Simulation summary

Compound & Symmetry & Theory & Calculated density [g/cc] & Signed distance to the hull of all other phases (positive above) [meV/atom] & Cohesion energy [eV per atom] & DOS(EF) [per eV per atom] \\
\hline
yttrium actinium osmium phosphide (YAcOs₄P₄) & P4/mmm & DFT (r2SCAN) & 11.45 & 53 & 6.22 & 0.36 \\